KN3 in R-3m by PBEsol => Debye characteristic temperature from elastic data 200.3 K